{"formula": "tetragonal CuMn2InTe4", "sg": "I-42m", "xc": "DFT-LDA", "mh* (harmonic average over directions) [m_e]": 0.491, "highest spin magnetic moment among all atomic sites [μ_B]": 4.578}